Simulation summary

[DFT-LDA] KMnS2 (space group C2/c), (001) surface, 9.7 Å film (remark: doubtful: it includes the strain energy of another functional's geometry): surface formation energy = 0.8 J/m^2
[PET-MAD-S 1.6 (machine-learned potential)] Ge4Si3 (space group Cm, monoclinic), neutral Ge vacancy (V_Ge) (site 6 of 8), 42-atom host supercell, Ge-rich regime: defect formation energy = 2.7 eV
[DFT (PBE)] MnP-type ZrTe (space group Pnma, orthorhombic), (100) facet, 14.8 Å slab: E_vac − EF = 4.5 eV
[DFT-LDA] ordered W0.5Mo0.5Se2 (space group Pmma, orthorhombic), two-dimensional crystal, 1 ML: ionization potential = 5.5 eV
[HSE06@PBE] AlGaInAs3 (space group P3m1, trigonal), (11-20) facet, 6.2 Å slab: theoretical lowest direct band-gap energy E_dir = 1.306 eV
[r2SCAN meta-GGA] ordered Zr0.5Ti0.5Cu (space group Cm, monoclinic): N(E) within ~0.4 eV of EF = 0.958 states/eV per atom
[DFT (PBEsol)] Mg3H2Cl4 (space group I4/mmm, tetragonal), (100) facet, 14.6 Å slab: z_max − z_min of the slab's atomic positions = 14.66 Å, minimum interatomic distance = 1.785 Å
[PET-OMAD-S (machine-learned potential)] GaIn2Sb3 (space group P3m1, trigonal): lowest zone-center optical phonon frequency (negative if imaginary) = 34.37 1/cm